## CrCoIr2 (Pmmn)
r2SCAN results
closest Co–Ir contact distance: 2.59 angstrom
closest Cr–Ir contact distance: 2.60 angstrom

## ScZrRhPd (F-43m)
r2SCAN results
closest Sc–Pd contact distance: 2.84 angstrom
closest Sc–Rh contact distance: 2.84 angstrom
closest Zr–Rh contact distance: 2.84 angstrom

## Cs2TlCl4 (I4/mmm)
r2SCAN+rVV10 results
closest Tl–Cl contact distance: 2.69 angstrom
closest Cs–Cl contact distance: 3.38 angstrom

## Sr2Pd6AuSb (C2/m)
r2SCAN results
closest Pd–Sb contact distance: 2.58 angstrom
closest Pd–Au contact distance: 2.71 angstrom
closest Sr–Pd contact distance: 3.24 angstrom

## Cs2KLuI6 (Fm-3m)
r2SCAN+rVV10 results
closest Lu–I contact distance: 2.94 angstrom
closest K–I contact distance: 3.26 angstrom
closest Cs–I contact distance: 4.39 angstrom

## C6H18FeHgN4S5Sb2 (P-1)
r2SCAN+rVV10 results
closest Hg–S contact distance: 2.48 angstrom

## YScMg6 (P4/mmm)
r2SCAN results
dNN(Mg–Mg): 3.17 angstrom
closest Sc–Mg contact distance: 3.17 angstrom
closest Y–Mg contact distance: 3.28 angstrom

## MnFeSe4 (P2/m)
r2SCAN+rVV10 results
closest Fe–Se contact distance: 2.43 angstrom
closest Mn–Se contact distance: 2.48 angstrom

## CePt2Ge2 (P4/nmm)
r2SCAN results
closest Pt–Ge contact distance: 2.47 angstrom
closest Ce–Ge contact distance: 3.27 angstrom

## NaScVBr6 (P-31c)
r2SCAN+U+rVV10 results
closest V–Br contact distance: 2.64 angstrom
closest Sc–Br contact distance: 2.65 angstrom
closest Na–Br contact distance: 2.93 angstrom

## La2ThRe2N6 (I4/mmm)
r2SCAN results
closest Re–N contact distance: 1.97 angstrom
closest La–N contact distance: 2.35 angstrom
closest Th–N contact distance: 2.58 angstrom

## BaAgBi3 (Pmn21)
r2SCAN+rVV10 results
closest Ag–Bi contact distance: 2.85 angstrom
closest Ba–Bi contact distance: 3.42 angstrom

## CsScGeS3 (P21/m)
r2SCAN+rVV10 results
closest Ge–S contact distance: 2.30 angstrom
closest Sc–S contact distance: 2.53 angstrom
closest Cs–S contact distance: 3.45 angstrom

## La2IrPdCu (P4/nmm)
r2SCAN results
closest Pd–Cu contact distance: 2.62 angstrom
closest La–Ir contact distance: 2.75 angstrom

## Ca3Ir4Sn4 (I-43m)
r2SCAN results
closest Ir–Sn contact distance: 2.52 angstrom
closest Ca–Sn contact distance: 3.29 angstrom

## Y2Pd2Sn (C2/c)
r2SCAN results
dNN(Pd–Pd): 2.66 angstrom
closest Pd–Sn contact distance: 2.77 angstrom
closest Y–Pd contact distance: 2.90 angstrom

## Ba2MnTiSe6 (P-3m1)
r2SCAN+rVV10 results
closest Mn–Se contact distance: 2.49 angstrom
closest Ti–Se contact distance: 2.55 angstrom
closest Ba–Se contact distance: 3.49 angstrom

## KLiSeCl6 (P312)
r2SCAN+rVV10 results
closest Se–Cl contact distance: 2.42 angstrom
closest Li–Cl contact distance: 2.52 angstrom
closest K–Cl contact distance: 3.08 angstrom

## TiNbO4 (P21/c)
r2SCAN+U results
closest Nb–O contact distance: 1.97 angstrom
closest Ti–O contact distance: 2.00 angstrom

## CuAu7Ga2Sb2 (I4/mmm)
r2SCAN results
closest Au–Ga contact distance: 2.48 angstrom
closest Au–Sb contact distance: 2.77 angstrom
closest Cu–Au contact distance: 2.81 angstrom

## Ti5Zn6In (Immm)
r2SCAN results
closest Ti–Zn contact distance: 2.72 angstrom
closest Zn–In contact distance: 2.81 angstrom

## Na2HgGeS4 (I-4)
r2SCAN+rVV10 results
closest Ge–S contact distance: 2.22 angstrom
closest Hg–S contact distance: 2.54 angstrom
closest Na–S contact distance: 2.68 angstrom

## UOsGa5 (P4/mmm)
r2SCAN results
closest Os–Ga contact distance: 2.55 angstrom
dNN(Ga–Ga): 2.64 angstrom
closest U–Ga contact distance: 2.98 angstrom

## Nb2V3Si (P63/mmc)
r2SCAN results
dNN(V–V): 2.40 angstrom
closest V–Si contact distance: 2.56 angstrom
closest Nb–Si contact distance: 2.87 angstrom